First-principles data

crystal & symmetry & system & method & remark & result \\
\hline
monoclinic MgSn$_{2}$CoO$_{4}$ & Pm, no. 6 & - & PBEsol & - & volume 14.0 Å³ per atom \\
tetragonal Cs$_{2}$TaNbO$_{6}$ & P4/mmm, no. 123 & - & r²SCAN & - & elastic constant C33 364.9 GPa; elastic constant C44 123.3 GPa; Poisson's ratio (Hill average) 0.224; longitudinal speed of sound in a polycrystal 6.874 km/s; transverse speed of sound in a polycrystal 4.097 km/s; elastic Debye temperature 561.1 K \\
InGa2As2Sb & Imm2 & - & PET-OMat-S (machine-learned potential) & without LO-TO splitting & highest zone-center phonon frequency 240 cm⁻¹ \\
cubic magnesium orthotitanate (Mg$_{2}$TiO$_{4}$) & Fd$\bar{3}$m, no. 227 & lattice parameters set to Mg$_{2}$SiO$_{4}$ values & GLLB-SC & - & calculated band gap 7.39 eV \\
ZrS2 & - & sheet, +1% biaxial strain in its plane & PBE & - & calculated band gap 1.30 eV \\
orthorhombic CaZrPd$_{2}$Pb & Cmmm, no. 65 & pressure: 3 GPa & revPBE & - & density of states within about 0.2 eV of the Fermi level 0.506 states/eV per atom \\
cubic ZrPtGe & F$\bar{4}$3m, no. 216 & - & PBEsol & - & hole mass (harmonic mean over directions) 0.393 m_e; shear modulus (Hill average) 65.08 GPa; Young's modulus (Hill average) 171.9 GPa; elastic constant C11 224.8 GPa; elastic constant C12 127.2 GPa \\
GeSi5 & P3m1 & - & LDA & without LO-TO splitting & highest zone-center phonon frequency 503 cm⁻¹ \\